Calculated properties

PBEsol run on YGaGe2 [P4/mmm, tetragonal] finished: lowest ω_opt(Γ) (< 0 if imaginary) = 35.38 1/cm
LDA run on HfMnGa [I4mm, tetragonal] finished: lowest ω_opt(Γ) (< 0 if imaginary) = 168.1 1/cm
MACE-MPA-0 (machine-learned potential) run on In3AlO6 [R3, rhombohedral] finished: lowest ω_opt(Γ) (< 0 if imaginary) = 127.7 1/cm
PET-OMat-S+D3(BJ) (machine-learned potential) run on TiSnS4 [P3m1], -3% biaxial strain in the (0001) plane, other dimensions held finished: lowest ω_opt(Γ) (< 0 if imaginary) = 32.70 1/cm